Calculated properties

The (101) surface of Ti5CuAl4 [P4/mmm] (11.1 Å film) was studied in EAM (force field), where its specific surface energy equals 1.33 J m-2.
Within r2SCAN, a neutral Ga vacancy (site 3 of 3) in Sc4PdGa3 [Pmm2] (32-atom cell) is found to have an electronic DOS in a window of about ±0.4 eV centered on the Fermi energy of 0.740 states/eV per atom.
Within PBEsol, an Al(Ge) center (site 3 of 10) in monoclinic Ge10Si5C [Pm] (1/20 substitution) is found to have a substitution energy of 0.01 eV.
Within BEEF-vdW, monoclinic TiPtSe3Te [Cm] is found to have an electronic DOS in a window of about ±0.4 eV centered on the Fermi energy of 0.489 states/eV per atom.
Within PBEsol, monoclinic ordered CdSe0.875Te0.125 [Pm] is found to have a calculated largest energy gap near the Fermi level of 0.489 eV and a calculated highest occupied to lowest unoccupied eigenvalue gap of 0.489 eV.
Mo substituting for Ir (12-fold site) in Ir3Si [I4/mcm] (1 in 24) was studied in PBEsol, where its electronic DOS in a window of about ±0.4 eV centered on the Fermi energy equals 0.623 states/eV per atom.
Within MVS, the (010) surface of Ca2PtAu [Amm2] (5.8 Å film) is found to have an electronic DOS in a window of about ±0.2 eV centered on the Fermi energy of 0.367 states/eV per atom.
A sheet of Hf2SiAsTe2 [P-4m2] (1 layer) was studied in rVV10, where its E_form equals -0.56 eV/atom.
tetragonal Y10FeNiTe8 [P4/m] was studied in HSE06, where its calculated E_gap equals 0.00 eV.
tetragonal Co3NiSi4 [P4/mmm] was studied in PBEsol, where its unit-cell parameter a equals 3.898 angstrom and its c equals 5.540 angstrom.
A Ge(V) center in CsCl-type VRu (Ge doping level: 6.25%) was studied in r2SCAN (remark: doubtful: the cells may be in different spin or electronic states, so their differences needn't come from the stated change), where its unit-cell parameter a equals 2.995 angstrom, its mean distance between the dopant and its 8 nearest neighbours equals 2.564 angstrom and its atomic volume change ΔΩ/Ω0 equals 0.859 %.
The (100) face of orthorhombic ordered In0.6Ga0.4As0.2Sb0.8 [Imm2] (thickness t = 8.9 Å) was studied in HSE06, where its VBM depth below vacuum equals 4.90 eV.
Within HSE06, a neutral Ge vacancy (site 1 of 3) in La2Ir3RhGe4 [P-4m2] (30-atom cell) is found to have an electronic DOS in a window of about ±0.4 eV centered on the Fermi energy of 0.445 states/eV per atom.
SrCaAg4Ge2S8 [P222] was studied in PET-OMat-S (machine-learned potential), where its highest Gamma-point phonon wavenumber of the calculated cell equals 373.1 cm^-1 and its energy of mixing ΔE_mix (reference states: SrAg2GeS4 and CaAg2GeS4, both in space group I222) equals 3.650 meV/atom.
Within DD-RSH-CAM, an Y(Ca) center in brownmillerite-type dicalcium aluminate (1/8 substitution) is found to have a calculated largest energy gap near the Fermi level of 4.052 eV, a calculated highest occupied to lowest unoccupied eigenvalue gap of 2.546 eV and a total spin moment per cell of 1 μB.
The (110) face of tetragonal PtCu4 [I4/mmm] (thickness t = 7.7 Å) was studied in r2SCAN+SOC, where its calculated E_gap equals 0.00 eV.
The (100) surface of ScRhSi3 [Cmmm] (7.8 Å film) was studied in r2SCAN, where its electronic DOS in a window of about ±0.2 eV centered on the Fermi energy equals 0.457 states/eV per atom.
rhombohedral Mo2Ru4CuAl [R-3m] was studied in PBEsol, where its bulk elastic modulus equals 275 GPa.
The (11-20) face of rhombohedral CaSb [R3m] (thickness t = 9.7 Å) was studied in rev-vdW-DF2, where its WF equals 4.02 eV.
A 2D slab of ordered HfPtS1.5Se2.5 was studied in TASK (remark: doubtful), where its conduction band minimum below the vacuum level equals 4.74 eV.
Within optB86b-vdW, the (10-10) face of hexagonal Cu3Al [P63/mmc] (thickness t = 8.9 Å) is found to have an electronic DOS in a window of about ±0.2 eV centered on the Fermi energy of 0.298 states/eV per atom.
The (100) face of monoclinic K2CdSnS4 [C2] (thickness t = 17.7 Å) was studied in HSE06, where its calculated minimum direct band gap equals 2.896 eV.
A Cr(Fe) center in tetragonal FePd5Au2 [I4/mmm] (1/4 substitution) was studied in PBEsol (remark: doubtful), where its total spin moment per cell equals 0.405 μB.
The (10-10) face of hexagonal La3CoAl3Sn2 [P-62m] (thickness t = 6.4 Å) was studied in PBEsol, where its calculated E_gap equals 0.00 eV.